Computed values

- homogeneous gas reaction in which RuF5 and BCl3 swap ligands to yield RuClF4 and BCl2F: ωB97X-D3(BJ) internuclear separation of the reacting Ru–F bond in the first reactant 1.83 Å, Mayer bond index for the Ru-F bond that reacts in the first reactant 0.89, first reactant's Hirshfeld charge on ruthenium 1.02 e, length of the reacting B–Cl bond in the second reactant 1.74 Å, MBO of the reacting B–Cl bond in reactant 2 1.33, Hirshfeld charge of the boron atom in the second reactant 0.16 e
- encounter complex for gas-phase conversion of RuO(CH3)2F2 and Al(CH3)3 into RuO(CH3)3F and Al(CH3)2F by ligand exchange, multiplicity: singlet: ωB97X-D3(BJ) r(Ru–F) of the scissile bond 1.98 Å, MBO(Ru–F) for the bond broken during the reaction 0.47, r(Al–C) of the scissile bond 1.98 Å, MBO(Al–C) for the bond broken during the reaction 0.99, r(Ru–C) for the bond made in the reaction 3.32 Å, Mayer bond order of the new Ru–C bond made by the reaction 0.06
- encounter complex for gas-phase conversion of Ru(CH3)F4 and Al(CH3)3 into Ru(CH3)2F3 and Al(CH3)2F by ligand exchange, spin quartet: ωB97X-D3(BJ) r(Ru–F) of the scissile bond 2.15 Å, MBO(Ru–F) for the bond broken during the reaction 0.25, r(Al–C) of the scissile bond 1.95 Å, MBO(Al–C) for the bond broken during the reaction 1.10, r(Ru–C) for the bond made in the reaction 3.06 Å, Mayer bond order of the new Ru–C bond made by the reaction 0.05
- RuF5·(CH3)2NNH2 adduct preceding gas-phase protolysis to Ru(CH3N(CH3)NH)F4 and HF, spin quartet: ωB97X-D3(BJ) (remark: spin-contaminated) r(Ru–F) of the scissile bond 2.07 Å, MBO(Ru–F) for the bond broken during the reaction 0.50, r(H–N) of the scissile bond 1.04 Å, MBO(H–N) for the bond broken during the reaction 0.88, r(Ru–N) for the bond made in the reaction 3.48 Å, Mayer bond order of the new Ru–N bond made by the reaction 0.00